First-principles data

[GGA-PBEsol] Mo3Ti3C2P4 (space group P-3m1, No. 164), neutral P on the C site (P(C)), vs. pure elements, 48 atoms/cell: E_form = -0.85 eV
[PET-OMat-S+D3(BJ) (machine-learned potential)] ZnHgTe2 (space group R3m, No. 160), neutral Te vacancy defect (Vac(Te)) (next to 3 Hg and 1 Zn), biaxial ε∥ = +2.4% in (0001) ({111} in cubic indices), 28 atoms/cell, μi from the pure elements: E_form = 1.67 eV
[LDA] Ga3InSe4 (space group P3m1, No. 156), neutral Se vacancy defect (Vac(Se)) (site 2 of 4), vs. pure elements, 32 atoms/cell: E_form = 3.08 eV
[GGA-PBEsol] cesium lead bromide (CsPbBr3) (space group I4/mcm, No. 140), neutral Br vacancy defect (Vac(Br)) (6-fold site), vs. pure elements, 30 atoms/cell (remark: doubtful: it includes the strain energy of another functional's geometry): E_form = 3.12 eV
[PET-OMAD-S (machine-learned potential)] Al8Cu4Y (space group Immm, No. 71), neutral Y on the Al site (Y(Al)) (14-fold site), vs. pure elements, 26 atoms/cell: E_form = 0.63 eV
[PBEsol+D3(BJ)] BiSb3Te6 (space group Cm, No. 8), neutral Te on the Sb site (Te(Sb)) (site 2 of 3), vs. pure elements, 30 atoms/cell (remark: doubtful: it includes the strain energy of another functional's geometry): E_form = 0.71 eV
[RPBE+D3] Si6GeC5 (space group P31m, No. 157), neutral C on the Si site (C(Si)) (site 1 of 3), vs. pure elements, 36 atoms/cell (remark: doubtful: it includes the strain energy of another functional's geometry): E_form = 3.85 eV
[r²SCAN] thorium monosilicide (ThSi) (space group P63/mmc, No. 194), neutral Th vacancy defect (Vac(Th)), silicon-rich, 32 atoms/cell: E_form = 5.00 eV